Calculations on LaNaO$_6$Ti$_2$ (I$\bar{4}$2m, No. 121) with DFT (PBEsol) yield a calculated largest gap near E$_F$ of 2.080 eV and a calculated energy gap between occupied and unoccupied states of 2.080 eV.

With PBE0@PBE, we obtain for neutral Ge$_{\mathrm{Sn}}$ in ordered Sn$_{0.5}$Si$_{0.25}$Ge$_{0.25}$O$_2$ (Immm, No. 71) (24 atoms per supercell) a calculated largest gap near E$_F$ of 3.799 eV and a calculated energy gap between occupied and unoccupied states of 3.799 eV.